Computed values

crystal & system & method & remark & percolation barrier for migration, referenced to the deepest site, charge +1 [eV] \\
\hline
H_i in a-Sn-Zn-O (Sn:Zn = 1:2) & 154-atom sample no. 3 & HSE06 & a learned potential made the glass; the activation energy is too high, to judge by measurements on In-Ga-Zn oxides & 1.27 \\
H_i in a-In-W-O (In:W = 5:1) & 165-atom sample no. 2 & HSE06 & a learned potential made the glass; the activation energy is too high, to judge by measurements on In-Ga-Zn oxides & 1.71 \\
interstitial H in amorphous In-Ga-Zn-O with an In:Ga:Zn atomic ratio of 10:1:1 & 177-atom sample no. 7 & r2SCAN & a learned potential made the glass; the activation energy is too high, to judge by measurements & 1.19 \\